Calculated properties

Calculations on FeCo₈Ni₃(101̄0) [P3̄1m, #162] (7.4 Å thick layer) with hybrid DFT (HSE06) yield a calculated energy band gap of 0.00 eV.

Calculations on the (001) surface of HfTi2Sb [Cmcm] (3.9 Å film) with hybrid DFT (HSE06) yield a calculated energy band gap of 0.00 eV.